Computed values

## Ti₂HfC₃ (I4/mmm)
PET-MAD-S 1.6 (machine-learned potential) results
elastic tensor component C44: 158.9 GPa
Poisson's ratio νH in the Hill approximation: 0.192
vL (polycrystal): 7.653 km/s
polycrystalline shear wave velocity: 4.724 km/s
Debye temperature from elastic constants: 696.7 K

## cubic dicalcium silicide
GGA-PBEsol results
remark: without LO-TO splitting
ω_max(Γ): 222 cm-1

## zinc-blende CdTe (F-43m)
PBE0 results
computed direct gap Eg,dir: 2.137 eV
observed: band gap 1.56 eV (0 K)

## wurtzite zinc monoxide (P6₃mc), (0001)-plane biaxial strain: -1.5%
RPBE results
computed direct gap Eg,dir: 1.053 eV
observed: unstrained ZnO (P63mc): band gap 3.2 eV (bulk)

## LiBGeSe₄ (I4̄)
GGA-PBEsol results
bulk modulus B0: 35 GPa

## AlB2-type yttrium diboride (P6/mmm)
GGA-PBEsol results
density of states within about 0.2 eV of the Fermi energy: 0.325 states/eV per atom
average Fermi velocity: 6.110 10⁵ m/s
directionally averaged bare plasma frequency: 5.259 eV
ħω_p,ab: 5.480 eV
c-axis Drude plasma frequency: 4.785 eV
direction-averaged resistivity scaling figure of merit (ρ0λ): 11.28 10⁻¹⁶ Ω m²

## B1 thallium monochloride
GGA-PBE results
bulk modulus B0: 18 GPa
observed: TlCl (Pm-3m): bulk modulus 24 GPa (adiabatic)

## delta′-LiAl₃ (Pm3̄m)
DFT-LDA results
density of states within about 0.2 eV of the Fermi energy: 0.319 states/eV per atom
average Fermi velocity: 11.63 10⁵ m/s